- TaW2Si6 [C2/m], (100) surface, 7.9 Å film: PET-OMat-S (machine-learned potential) E<sub>surf</sub> 2.14 J/m2
- ZrN (zirconium(III) nitride) [#194], (10-10)-oriented surface, 5.5-Å-thick slab: DFT (PBEsol) E<sub>surf</sub> 1.65 J/m2
- Pb<sub>3</sub>Se<sub>2</sub>Te [#12], (010)-oriented surface, 6.7-Å-thick slab: PET-MAD-S 1.6 (machine-learned potential) E<sub>surf</sub> 0.52 J/m2
- PtCoO2 [R-3m], (11-20) surface, 8.4 Å film: PW91 (remark: doubtful: it includes the strain energy of another functional's geometry) E<sub>surf</sub> 1.73 J/m2
- B2 ScCu, (110)-oriented surface, 18.5-Å-thick slab: revPBE (remark: doubtful: it includes the strain energy of another functional's geometry) E<sub>surf</sub> 1.17 J/m2
- GaSb (gallium(III) antimonide), (110)-oriented surface, 8.6-Å-thick slab: DFT-LDA E<sub>surf</sub> 0.65 J/m2
- Ge<sub>3</sub>STe<sub>2</sub> [#8], (010)-oriented surface, 4.0-Å-thick slab: SevenNet-0 (machine-learned potential) E<sub>surf</sub> 0.18 J/m2
- ordered MgSn<sub>0.5</sub>Si<sub>0.5</sub>N<sub>2</sub> [#82], (100)-oriented surface, 4.7-Å-thick slab: DFT (PBE) E<sub>surf</sub> 1.54 J/m2
- LiIr [#187], (11-20)-oriented surface, 6.6-Å-thick slab: DFT (PBEsol) E<sub>surf</sub> 2.15 J/m2
- CoPtGeSi [#31], (100)-oriented surface, 3.5-Å-thick slab: PET-OMat-S (machine-learned potential) E<sub>surf</sub> 1.17 J/m2
- Ni<sub>2</sub>MgSn [#225], (110)-oriented surface, 10.8-Å-thick slab: DFT (PBEsol) E<sub>surf</sub> 1.19 J/m2
- Ga<sub>2</sub>AlAs<sub>3</sub> [#44], (010)-oriented surface, 6.1-Å-thick slab: PW91 (remark: doubtful: it includes the strain energy of another functional's geometry) E<sub>surf</sub> 0.63 J/m2
- B20 ruthenium monosilicide, (001)-oriented surface, 9.3-Å-thick slab: DFT (PBE) (remark: doubtful: it includes the strain energy of another functional's geometry) E<sub>surf</sub> 2.06 J/m2
- beta-moly disilicide [#180], (11-20)-oriented surface, 3.8-Å-thick slab: DFT-LDA (remark: doubtful: it includes the strain energy of another functional's geometry) E<sub>surf</sub> 2.54 J/m2
- chromium zinc telluride (CrZnTe2) [R-3m, rhombohedral], (11-20)-oriented surface, 5.9 Å thick film: DFT-LDA (remark: not the ground state; doubtful: it includes the strain energy of another functional's geometry) E<sub>surf</sub> 0.77 J/m2
- ordered In<sub>0.5</sub>Ga<sub>0.5</sub>N [#156], (11-20)-oriented surface, 8.3-Å-thick slab: DFT (PBEsol) (remark: doubtful: it includes the strain energy of another functional's geometry) E<sub>surf</sub> 1.41 J/m2